DFT results

zirconium diboride (ZrB2) [P6/mmm], Sb impurity, rich limits set by the pure elements or spontaneous vacancies, ignoring other compounds / optB86b-vdW on r2SCAN geometries (remark: the same calculation in r2SCAN missed its lab check; may not be converged with the cell's size; this route is in doubt) / equilibrium activation energy Q for diffusion via Zr vacancies in the Zr-rich limit, measured from its lowest-energy site 11.23 eV / equilibrium activation energy Q for diffusion via Zr vacancies in the B-rich limit, measured from its lowest-energy site 6.53 eV
zirconium carbide (ZrC) [Fm-3m], W impurity, rich limits set by the pure elements or spontaneous vacancies, ignoring other compounds / PBEsol on r2SCAN geometries (remark: the same calculation in r2SCAN missed its lab check; this route is in doubt) / equilibrium activation energy Q for diffusion via Zr vacancies in the Zr-rich limit, measured from its lowest-energy site 12.87 eV / equilibrium activation energy Q for diffusion via Zr vacancies in the C-rich limit, measured from its lowest-energy site 11.90 eV